Calculated properties

Compound, Space group, System, Theory, Remark, Result
amorphous SiO2 film surface with an areal OH density of 4.1/nm², -, "reaction WF6 → WF5* + F* at a full inhibitor layer of (dimethylamino)trimethylsilane (bound by SiMe3(NMe2) + H* → SiC3H9* + C2H7N; 2.8 per nm²), less one molecule per cell,, at a gas pressure of 10 Pa, in a 1.45 nm² simulation cell", transition-state theory on ωB97M-V//r2SCAN+rVV10, "not checked against measurements; an unconfirmed saddle; one patch of a glass that a learned potential made; the product can fall back, so it assumes a further step that takes 1 s; the slab has a lower form; with estimated vibrations", "log10 of the net rate per site in s⁻¹, ignoring competing reactions (250 °C) -7.8; log10 of the net rate per site in s⁻¹, ignoring competing reactions (400 °C) -9.2; log10 of the net rate per site in s⁻¹, ignoring competing reactions (550 °C) -10.1"
amorphous InGaZnO_x (In/Ga/Zn molar ratio 2/3/1), -, "In atom (bonded to 6 O; 2.60 Å from the defect) at interstitial H (charge -1; as a hydroxyl; nearest metals Ga at 2.4 Å, In at 2.6 Å, Ga at 2.6 Å, In at 3.0 Å and Zn at 3.1 Å)", LAK on r2SCAN geometries, "such values missed their lab check, which had only other elements; a learned potential made the glass; metals trap two of the electrons, and in HSE06 such forms are almost never as stable as charge +1; the sign means little, as η is near 1", quadrupole coupling C_Q of ¹¹⁵In -108 MHz
a-InGaZnO4 obtained at a quenching rate of 270 K ps⁻¹, -, "O atom (bonded to 3 In and 1 Ga at 1.87 to 2.53 Å), no defects, quench #2", r2SCAN meta-GGA, such values missed their lab check; a learned potential made the glass, quadrupole coupling C_Q of ¹⁷O 3.08 MHz; field-gradient asymmetry η 0.39
w-aluminium nitride, -, "Be_{Al}-V_{Al}, total magnetic moment 1 μB for q = +1 and 0 μB for q = 0, metastable configuration at q = 0", HSE06 hybrid DFT, the same atoms are lower as another defect; such energies were too low in their lab check, vertical emission energy if radiative (electron capture at charge +1) 3.22 eV; vertical photoionization energy (electron release from charge 0) 4.71 eV; vertical emission energy if radiative (hole capture at charge 0) 0.88 eV; vertical photoionization energy (hole release from charge +1) 2.37 eV
Re at the Σ17 (530)[001] symmetric tilt boundary in bcc Mo, -, "replacing molybdenum 1.9 Å from the grain-boundary plane, one solute atom for every 0.87 nm²", r2SCAN meta-GGA, this method missed its lab check, segregation energy from a substitutional site in bulk Mo (negative if bound) -0.08 eV
2H-molybdenum(IV) telluride, -, As_{Mo}, HSE06 hybrid DFT, -, "distance from the As atom to its nearest neighbour, Te (charge -2) 2.70 Å; displacement of the As atom from the lattice site (charge -2) 0.85 Å"
the gas-phase dissociation ReOF3⁻ → ReOF2⁻ + F, -, -, ωB97M-V//ωB97X-D3(BJ), not checked against measurements; a ground state's spin is unsure, dissociation energy at 0 K 5.39 eV
clean (0001) facet of Ru, -, "reaction AlMe3 → AlMe2* + Me* (AlMe3 = trimethylaluminium) at a full inhibitor layer of butanethiol (bound by BuSH → C4H9S* + ½ H2; 5.7 per nm²), less one molecule per cell,, 1.57 nm² supercell", r2SCAN+rVV10, -, reacting Al-C distance at the transition state 2.54 Å; reacting Al-Ru distance at the transition state 2.45 Å; reacting C-Ru distance at the transition state 2.19 Å
"Sn_Al in IrAl(110) (top surface layer, Al/Ir-terminated)", -, -, BEEF-vdW on rescaled rev-vdW-DF2 geometries, the same calculation in rev-vdW-DF2 missed its lab check on pure metals, "substitution energy (Sn taken from solid α-Sn, Al returned to solid Al) 0.20 eV; segregation energy (from the like site 4.4 Å deep, negative if this site is favored) -2.69 eV"
4H-SiC(11-20) surface with all other sites capped by H, -, "band of the bend of SiH bonded to three C (6 modes per cell) at the reacting site before the step SiH4(g) → SiH3* + H* (at two bonded surface atoms (bare Si and bare C)), cell area 1.1 nm²", rev-vdW-DF2, "not checked against measurements; less sure, as it couples to atoms that were held", "infrared intensity (per cell, field normal to the surface) 16 km/mol"
"Sc-doped, O-deficient Pca2_1 Hf0.5Zr0.5O2 with Sc on 6.25% of cation sites and O vacancies on 1.56% (charge-compensating) plus 1.56% (uncompensated) of the O sites", -, "no applied stress, one SQS realization with cell contents Hf15Zr15Sc2O62", HSE06 hybrid DFT, not checked against measurements, mean static permittivity (at fixed strain) 22.6; mean optical permittivity 4.67; static permittivity along the long axis a (at fixed strain) 19.7; static permittivity along b (at fixed strain) 23.6; static permittivity along the polar axis c (at fixed strain) 24.4
an adlayer of atomic F on Al-terminated γ-TiAl(110), -, 1.37 nm² cell, rev-vdW-DF2, not checked against measurements; lies above a mixture of thinner and denser layers in rev-vdW-DF2, "mean formation energy per adsorbate (4.4 per nm², against F2(g)) -4.39 eV"
graphene with an adsorbed Au_4 cluster, -, "lowest-energy geometry found, no chemical reaction with the support", DFT (PBEsol), the same calculation in r2SCAN+rVV10 missed its lab check; a cluster changed between flat and heaped in this method, binding energy per atom against isolated adatoms (positive if bound) 1.61 eV; energy to detach one atom as an isolated adatom 2.45 eV; energy per atom relative to the bulk metal 1.72 eV; binding energy per atom against free atoms (positive if bound) 2.02 eV; energy to split into adsorbed clusters of 2 and 2 atoms 1.09 eV
"zinc- and silicon-codoped wurtzite GaN, with 16.7% and 16.7% of cation sites occupied, respectively", -, "(0001) film, 0% biaxial strain, one Ga32Zn8Si8N48 SQS, single-domain", r2SCAN+rVV10, -, clamped-ion piezoelectric constant e33 -0.84 C/m²; internal-strain part of the piezoelectric constant e33 1.58 C/m²; clamped-ion elastic constant C33 483 GPa
amorphous In-Ga-Zn oxide (In:Ga:Zn = 1:2:1), -, "In atom (bonded to 6 O; 3.78 Å from the defect) at an O vacancy holding one H (charge +1; as H on metal; the missing O was bonded to 1 In, 2 Ga and 1 Zn; nearest metals Ga at 1.8 Å, In at 2.0 Å, Ga at 2.5 Å, Zn at 2.6 Å and Ga at 3.7 Å)", r2SCAN meta-GGA, "not checked against measurements; a learned potential made the glass; without the cell's charged background, about 0.2 eV higher per unit of positive charge; with the core hole its sign may differ", initial-state In 1s binding-energy shift (relative to its element's mean in the defect-free film) 0.41 eV; initial-state In 1s binding-energy shift (relative to the same atom without the defect) 0.12 eV
titanium (Ti), P63/mmc, "Si randomly substituted for Ti, concentration of 6.2 per 100 host sites", r2SCAN on PBEsol geometries, -, density of states at the Fermi level 0.86 states/(eV atom)
ScNi2Si2, I4/mmm, r²SCAN geometry, r2SCAN meta-GGA, -, ballistic conductance per area (across the (001) plane) 0.981 ×10¹⁵ S/m²; ballistic conductance per area (across the (100) plane) 0.730 ×10¹⁵ S/m²; ballistic conductance per area (across the (110) plane) 0.689 ×10¹⁵ S/m²; ballistic conductance per area (across the (101) plane) 0.778 ×10¹⁵ S/m²; ballistic conductance per area (across the (111) plane) 0.719 ×10¹⁵ S/m²
pristine p(2×2)-reconstructed Si(100) with buckled dimers, -, "Si atom (in C3H9Si; bonded to 3 C, and to Si of the surface) of reacted SiMe3(OH) (split into C3H9Si (on Si) and OH (on Si)), θ = 0.85 nm⁻²", r2SCAN ΔSCF on r2SCAN+rVV10 geometries, not checked against measurements; other products may be lower, core-level Si 2p3/2 binding-energy shift (relative to Si bonded to O and 3 C in gaseous SiMe3(OH)) -1.65 eV; initial-state part of the Si 2p3/2 shift (relative to Si bonded to O and 3 C in gaseous SiMe3(OH)) 0.61 eV; final-state (screening) part of the Si 2p3/2 shift (relative to Si bonded to O and 3 C in gaseous SiMe3(OH)) -2.26 eV
gaseous GaO2, -, name: gallium dioxide, binary-encounter-Bethe (BEB) theory on Hartree-Fock orbitals with an ωB97M-V threshold, not checked against measurements, total electron-impact ionization cross section at 12 eV 0.0792 Å²; total electron-impact ionization cross section at 15 eV 0.582 Å²; total electron-impact ionization cross section at 20 eV 1.62 Å²; total electron-impact ionization cross section at 30 eV 3.19 Å²; total electron-impact ionization cross section at 50 eV 4.75 Å²; total electron-impact ionization cross section at 70 eV 5.32 Å²
gaseous ZrCl2I, -, name: dichloroiodozirconium, ωB97M-V//ωB97X-D3(BJ), -, vertical ionization energy 7.92 eV
vanadium disilicide (VSi2), P6222, Vac_{V}, RPBE, the same calculation in r2SCAN missed its lab check on diffusion in compounds; uses lower magnetic states in which it wasn't relaxed, effective formation energy (stoichiometric crystal at 300 °C) 1.92 eV
amorphous In-Ga-Zn oxide (In:Ga:Zn = 5:1:6), -, "Zn atom (neighbours O at 1.96, 1.97, 1.97 and 2.14 Å; H at 1.73 Å; nearest metal Zn at 2.65 Å; 1.73 Å from the defect) at interstitial H (charge 0; as H on metal; nearest metals Zn at 1.7 Å, Zn at 1.7 Å, In at 3.0 Å, Ga at 3.3 Å and Zn at 3.7 Å)", r2SCAN meta-GGA, a learned potential made the glass; the structure isn't a minimum in HSE06; this form is never the stable one in HSE06, net s spin on the atom (in its PAW sphere) -0.010 electrons; net p spin on the atom (in its PAW sphere) -0.006 electrons; net d spin on the atom (in its PAW sphere) 0.090 electrons
gaseous SnH3(SiH3), -, name: trihydrido(silyl)tin, ωB97M-V//ωB97X-D3(BJ), -, change in the cation's energy on relaxing from the neutral's geometry -0.96 eV
the gas-phase reaction Ru(EtCp)(dmpd) + Si(OH)4 → Ru(OSi(OH)3)(EtCp) + Hdmpd, -, "second reactant: a molecular model of a silanol, in a model with no Si-H; surface modeled: silica; Hdmpd: 2,4-dimethyl-1,3-pentadiene, dmpd: 2,4-dimethylpentadienyl", PW6B95-D3(BJ)//ωB97X-D3(BJ), "not checked against measurements; the new group bends back onto the metal, which a surface may not allow", reaction enthalpy at 298 K 140.0 kJ/mol
elementary step *SiH2 → *SiH + *H on tetragonal-phase MoSi2(110) with mixed Mo/Si termination, -, -, r2SCAN+rVV10//rev-vdW-DF2, not checked against measurements, reaction energy (each species adsorbed separately) 0.13 eV
bixbyite dysprosium(III) oxide, -, As_{i}, G0W0@r2SCAN + r2SCAN relaxation energies, a lower state may be missing; an unsure finite-size correction; the host's gap may be too narrow; not converged with the cell's size; not checked against measurements; 4f levels left out, transition level above valence band (+5/+3) 0.76 eV; transition level above valence band (+3/+1) 2.97 eV
gas-phase dissociation CoCp2⁺ → CoCp⁺ + Cp, -, -, ωB97M-V//ωB97X-D3(BJ), not checked against measurements; the double hybrid and the other functionals disagree, dissociation energy at 0 K 4.68 eV
fragmentation of Ir(111)-bound SiHOC(CF3)(CHC(CF3)(O)) into SiH and hexafluoroacetylacetonate (hfac) adsorbates, -, hfac: hexafluoroacetylacetonate, harmonic transition-state theory on RPBE//rev-vdW-DF2, -, "log10 of the forward rate constant in s⁻¹ (200 °C) 9.8; log10 of the forward rate constant in s⁻¹ (300 °C) 10.4; log10 of the forward rate constant in s⁻¹ (400 °C) 10.9; log10 of the backward rate constant in s⁻¹ (300 °C, per site at unit coverages) 11.3"
gaseous GaMe2(SH), -, name: dimethyl(sulfanyl)gallium, ωB97M-V//ωB97X-D3(BJ), -, Ga 4p share of the extra electron's orbital in the relaxed anion 43 %; Ga 4s share of the extra electron's orbital in the relaxed anion 20 %; S 3p share of the extra electron's orbital in the relaxed anion 9 %; C 2p share of the extra electron's orbital in the relaxed anion 8 %; H 1s share of the extra electron's orbital in the relaxed anion 6 %; share of the extra electron's orbital in the relaxed anion that lies outside the free atoms' occupied shells 12 %
Ag, Fm-3m, "interstitial O, in the lowest form on its migration path", RPBE, a doubtful electronic state; the same calculation in PBEsol missed its lab check, relaxation volume 15.6 Å³
the gas-phase reaction TeH(iBu) → TeH2 + Me2C=CH2, -, -, PBE0-D3(BJ), -, magnitude of the transition state's imaginary frequency 275 cm-1; C-H distance in the transition state (breaking bond) 1.116 Å; Te-C distance in the transition state (breaking bond) 3.839 Å; Te-H distance in the transition state (forming bond) 2.771 Å
gaseous RhCp(CO)(py), -, name: carbonyl(cyclopentadienyl)(pyridine)rhodium, ωB97M-V//ωB97X-D3(BJ), -, Rh 4d share of the orbital emptied by vertical ionization 49 %; C 2p share of the orbital emptied by vertical ionization 44 %; O 2p share of the orbital emptied by vertical ionization 4 %; root-mean-square radius of the orbital emptied by vertical ionization 1.9 Å